Compound, Case, Method, Remark, Result
the reaction CH3CH(CH3)OH* → CH3C(CH3)OH* + H* on Rh(111) precovered with 1.3 hfac per nm², "1.57 nm² cell, hfac: hexafluoroacetylacetonate", harmonic transition-state theory on rev-vdW-DF2, "this method missed its lab check on clean surfaces' barriers; any barrier to entering the layer is left out; may be too fast, as any rise to the separated fragments isn't counted", "log10 of the reactive uptake coefficient at 300 °C, excluding site blocking by the layer -0.6"
reaction Mo((CH3)3CN)2Cl2* → Mo((CH3)3CN)2Cl* + Cl* on Mo(110) precovered with 3.4 C2H5 per nm², A = 1.75 nm², harmonic transition-state theory on rev-vdW-DF2, "this method missed its lab check on clean surfaces' barriers; the saddle has no imaginary mode on a rigid slab; may be too fast, as any rise to the separated fragments isn't counted", "log10 of the reactive uptake coefficient at 300 °C, excluding site blocking by the layer 0.0"
"transfer of H from adsorbed Ir(Me-amd)(CO)₂ to the surface, giving Ir(CH₃NC(CH₃)NCH₂)(CO)₂* and H*, on Ir(111) carrying 11.2 Al per nm²", "1.61 nm² cell, Me-amd: N,N'-dimethylacetamidinate", harmonic transition-state theory on optB88-vdW//rev-vdW-DF2, "the same calculation in rev-vdW-DF2 missed its lab check on clean surfaces' barriers; the barrier may be far too high, as the path may not begin at the reactant's lowest pose; the search may have missed a lower arrangement of the layer; only an estimate, as no saddle converged; may be too fast, as any rise to the separated fragments isn't counted", log10 of the reaction probability per gas-surface collision at 300 °C 0.0
reaction Ru(C2H5)Cp(CO)2* → Ru(CH3CH)Cp(CO)2* + H* on Ru(10-15) precovered with 11.8 H per nm², A = 1.69 nm², harmonic transition-state theory on RPBE//rev-vdW-DF2, "may be too fast, as any rise to the separated fragments isn't counted", "log10 of the reactive uptake coefficient at 300 °C, excluding site blocking by the layer -12.3"
SiH₃CH₃* dissociation into SiH₂CH₃* and H* on the Si-terminated (112) surface of tetragonal MoSi₂ with 5.6 preadsorbed I atoms per nm², A = 1.24 nm², harmonic transition-state theory on RPBE//rev-vdW-DF2, "the barrier may be far too high, as the path may not begin at the reactant's lowest pose; the surface itself rearranges; the layer rearranges into a higher form than its reference, and a lower one may exist; the search may have missed a lower arrangement of the layer", "log10 of the reactive uptake coefficient at 300 °C, excluding site blocking by the layer -21.5"